Computed values

DFT-HSE06 run on Si hopping along Si³⁺-O-Si³⁺ at a Si(111)/SiO2 interface, model A (across 14: Si-O-Si 136°) finished: defect formation energy relative to the atom in c-Si = 3.83 eV